Simulation summary

Task: estimate the DFT (LDA) result for MoWY₂Si₂C in Cm (uniaxial [001] strain of +2%, laterally clamped).
Answer: electronic density of states near the Fermi level (within about 0.2 eV) 0.282 states/eV per atom